Calculated properties

* ZrSi2 in Cmcm, Co migration by the vacancy mechanism, on Zr's site, paired with a vacancy of Zr, axes c < a < b, rich limits set by the pure elements or spontaneous vacancies, ignoring other compounds: optB86b-vdW on r2SCAN geometries (remark: the same calculation in r2SCAN missed its lab check; diffusion in real samples may be far faster) activation energy of diffusion with equilibrium vacancies (Zr-rich) 6.37 eV, activation energy of diffusion with equilibrium vacancies (Si-rich) 4.36 eV
* clean (110) surface of tungsten, surface W atom (bonded to 10 W, and to Si of the adsorbate; level with the adsorbate-free surface's top heavy atom; one of 2 alike) beside the adsorbed product of the step SiH2* → SiH* + H* (earlier: SiH4 dissociates at its bond to H, then the fragment gives H to the face), areal coverage of 0.88 per square nanometer: r2SCAN ΔSCF on r2SCAN+rVV10 geometries (remark: its lab check passed, but had no case like this; the product may have lower forms) core-level W 4f7/2 binding energy (from the Fermi level, calibrated to one measured line) 31.04 eV, core-level W 4f7/2 binding-energy shift (relative to the substrate's own line) -0.36 eV, initial-state part of the W 4f7/2 shift (relative to the substrate's own line) -0.25 eV, final-state (screening) part of the W 4f7/2 shift (relative to the substrate's own line) -0.11 eV
* α-cristobalite SiO2(101) with 4.9 single silanols per nm², band of the O-H stretch of OH bonded to Si (one mode per cell) at the reacting site before the step O-SiMe3* + WF6 → O-WF5* + SiMe3F (earlier: SiMe3(NMe2) binds at O-H and loses NMe2 as HNMe2), 1.6 nm² cell: r2SCAN+rVV10 (remark: not checked against measurements) infrared intensity (per cell, field normal to the surface) 29 km/mol
* hexagonal La2O3, N-for-O substitution, total magnetic moment 1 μB for q = 0 and 0 μB for q = -1: HSE06 (remark: the host also self-traps holes; such energies were too low in their lab check) vertical emission energy if radiative (hole capture at charge -1) 1.43 eV, vertical photoionization energy (hole release from charge 0) 3.19 eV
* surface step H2* → 2 H* over Al-terminated RuAl(100) carrying 5.6 Cl per nm², slab cell with a surface area of 1.07 nm²: optB88-vdW//rev-vdW-DF2 (remark: the same calculation in rev-vdW-DF2 missed its lab check on clean surfaces' barriers; the search may have missed a lower arrangement of the layer) activation barrier from the adsorbed reactant 1.08 eV, reverse activation barrier from the separately adsorbed products 1.45 eV, energy of the transition state relative to the gas-phase reactant 0.88 eV, energy of the transition state less that on the clean surface, both relative to the gas 0.02 eV
* the aqueous cleavage of the Si-O bond of SiF3-OSiH3 (a cluster model of SiO2) by H3PO4, 4 further explicit waters, etchant at 1 mol/L, associative path: r2SCAN-D4/SMD//B3LYP-D4 (remark: this method missed its lab check; in ωB97M-V/SMD it lies below a neighboring minimum, so is no barrier from that side) Gibbs energy of the third transition state relative to the separated reactants (H transfer, 25 °C) 4.6 kJ/mol
* amorphous indium-zinc oxide (1:5 In:Zn), 10 non-hydroxyl O atoms (those within 4 Å of the defect) at interstitial H (charge +1; as a hydroxyl; nearest metals Zn at 2.2 Å, Zn at 2.3 Å, Zn at 2.5 Å, Zn at 2.8 Å and Zn at 2.9 Å): r²SCAN (remark: not checked against measurements; a learned potential made the glass; without the cell's charged background, about 0.2 eV higher per unit of positive charge) mean initial-state O 1s binding-energy shift (relative to the same atoms without the defect) 0.18 eV
* amorphous indium-gallium oxide (1:5 In:Ga), Ga atom (bonded to 5 O; 4.00 Å from the defect) at an O vacancy with one H 3.2 Å away (charge -1; as H on metal; the missing O was bonded to 3 Ga; the metals nearest to the vacant site are Ga at 1.6 Å, In at 1.8 Å, Ga at 2.1 Å, Ga at 3.1 Å and Ga at 3.4 Å): r²SCAN (remark: such values missed their lab check; a learned potential made the glass; metals trap two of the electrons, and in HSE06 such forms are almost never as stable as charge +1; the sign means little, as η is near 1) quadrupole coupling C_Q of ⁷¹Ga -12.3 MHz, field-gradient asymmetry η 0.94
* single Ni adatom on a suspended Sb monolayer with the buckled hexagonal structure: r2SCAN+rVV10 (remark: not checked against measurements) binding energy of the free neutral atom to the sheet (positive if bound) 3.90 eV
* TiSi2 in #63, V_Si–C complex, lowest-energy Si site, C coordinated by 2 Si and 2 Ti: r²SCAN Bader charge of C -2.08 e, Bader volume of C 15.3 Å³
* clean AlN(10-10) surface, surface Al atom (bonded to 3 N, and to C of the adsorbate; level with the adsorbate-free surface's top heavy atom; one of 2 alike) beside adsorbed HfCp(NMe2)3 (with a ligand detached from its metal), areal coverage of 0.59 per square nanometer: r2SCAN+rVV10 (remark: partly dissociated, with a bond stretched by over 18%; at best metastable, as a reacted form is lower) shortest bond length Al-N 1.78 Å, longest bond length Al-N 1.90 Å, bond length Al-C (to the adsorbate) 2.21 Å
* zinc-blende ZnS in #216, interstitial Ti: r2SCAN with HSE06 band edges (remark: a lower state may be missing) zero phonon line (hole capture at charge +1) 1.78 eV, relaxation energy (hole capture at charge +1) 0.31 eV, mean phonon energy (hole capture at charge +1) 35 meV, lower bound on the Huang Rhys factor (hole capture at charge +1) 8.9, classical barrier to nonradiative capture (hole capture at charge +1) 1.74 eV, emission width at 300 K (hole capture at charge +1) 0.32 eV
* La interstitial in a-Zr2Al2O7, q = +3, mean over supercells: r2SCAN+rVV10 on r2SCAN geometries (remark: not checked against measurements; a learned potential made the glass; a lower path may be missing) barrier to migrate 10 Å from its lowest site 6.07 eV
* a single In adatom on Ge(100)-(2×1), with one H on each dimer atom: PBEsol (remark: the same calculation in r2SCAN+rVV10 missed its lab check on metal adatoms) adsorption energy from the free atom (negative if bound) -1.477 eV
* HfZrO4 in #7, Sr–Y defect pair (Sr_Hf–Y_Hf), ordered alloy, lowest-energy configuration for each charge state: DD-r2SCAN (remark: the pair may not be bound; not checked against measurements) lowest principal value of the elastic dipole (positive if it expands the crystal) (charge -3, Fermi level at the valence band top) 23.4 eV, middle principal value of the elastic dipole (positive if it expands the crystal) (charge -3, Fermi level at the valence band top) 38.8 eV, highest principal value of the elastic dipole (positive if it expands the crystal) (charge -3, Fermi level at the valence band top) 41.1 eV
* adsorbate-free monoclinic WO3(001), band of the W-O stretch of O bonded to Hf and W (one mode per cell) at the reacting site after the step HfCl4 → HfCl3* + Cl*, 1.1 nm² per periodic cell: r2SCAN+rVV10 (remark: not checked against measurements; the product may have lower forms) infrared intensity (per cell, field normal to the surface) 95 km/mol
* lone Cu adatom on the Sn-alloyed Al(111) surface, with Sn in 25% of top-layer sites: RPBE (remark: the same calculation in r2SCAN+rVV10 missed its lab check on metal adatoms; the adatom is metastable, as it's lower once it enters or rearranges the surface; the added element's arrangement is assumed) adsorption energy from the free atom (negative if bound) -2.588 eV
* amorphous In-Ga-Zn oxide (In:Ga:Zn = 1:4:1), O atom (bonded to 3 Ga; to 3 Ga and 1 Zn without the defect; 2.41 Å from the defect) at interstitial H (charge +1; as a hydroxyl; nearest metals Ga at 2.4 Å, Ga at 2.4 Å, Zn at 2.4 Å, Ga at 2.8 Å and Zn at 3.1 Å): r²SCAN (remark: not checked against measurements; a learned potential made the glass; without the cell's charged background, about 0.2 eV higher per unit of positive charge; with the core hole its sign may differ) initial-state O 1s binding-energy shift (relative to its element's mean in the defect-free film) -0.25 eV, initial-state O 1s binding-energy shift (relative to the same atom without the defect) -0.09 eV
* wurtzite ZnO(10-10) hydroxylated to 3.0 terminal and 3.0 bridging OH plus 3.0 adsorbed H2O per nm², F atom (in F6Mo; bonded to Mo, and to Zn of the surface; one of 3 alike) of reacted MoF6 (turned into F6MoO (with O from the slab, on Zn)), areal coverage of 0.75 per square nanometer: HSE06 ΔSCF on r2SCAN+rVV10 geometries (remark: its lab check passed, but had no case like this; other products may be lower) core-level F 1s binding energy (from the vacuum level of the adsorbate-free surface, calibrated to one measured line) 689.01 eV
* I-doped 2H-MoTe2 (P63/mmc) with 1% of Te sites substituted (2.6×10²⁰ cm⁻³), neutral dopants periodically arranged in the layered bulk, cell fixed to the undoped r2SCAN+rVV10 one, spin-orbit interaction omitted: r2SCAN on r2SCAN+rVV10 geometries (remark: not checked against measurements) shift of the valence band edge on doping (aligned at the host's cores) -0.010 eV, spectral weight kept by the valence band edge 99 %, share of the valence band edge on I 0.1 %, shift of the conduction band edge on doping (aligned at the host's cores) -0.025 eV, spectral weight kept by the conduction band edge 97 %, share of the conduction band edge on I 0.7 %
* bare Fe(100) slab, recoil ejection of Fe from the surface, outward normal kick, outermost Fe site with 9 Fe-Fe bonds to the surface, 0.65 nm² surface cell at 0 K: r2SCAN molecular dynamics (remark: this method missed its lab check on differences between elements' cohesive energies) threshold recoil energy 5.64 eV, ratio of the threshold recoil energy to the frozen-atom removal energy 1.04
* MoSi2 in #139, diffusion of interstitial S, along the fastest diffusion direction, in the (001) plane: PBEsol + harmonic transition-state theory on rescaled r2SCAN geometries and vibrations (remark: not checked against measurements; most of the impurity would be trapped at vacancies, so a measured diffusivity would be lower) log10 of the diffusivity in m²/s (100 °C) -20.8, log10 of the diffusivity in m²/s (400 °C) -14.6, log10 of the diffusivity in m²/s (800 °C) -11.7, activation energy of diffusion (Arrhenius slope at 400 °C) 1.03 eV, log10 of the diffusion prefactor D0 in m²/s (400 °C) -6.9
* decomposition of surface-bound CH3CH(CH3)OH to surface-bound CH3CH(CH3)O and H on Ru(0001) with 2.9 coadsorbed PF3 per nm², slab cell with a surface area of 1.02 nm²: harmonic transition-state theory on RPBE//rev-vdW-DF2 (remark: any barrier to entering the layer is left out; may be too fast, as any rise to the separated fragments isn't counted) log10 of the reaction probability per collision from the gas (300 °C, if the layer doesn't block it) -11.0
* decomposition of adsorbed Co(CH2CHCH2)(CO) to adsorbed Co(CH2CHCH2) and adsorbed CO on Co/Si-terminated CoSi2(110): optB88-vdW//rev-vdW-DF2 (remark: this method puts whole depositions too far uphill) reaction energy (each species adsorbed separately) -1.03 eV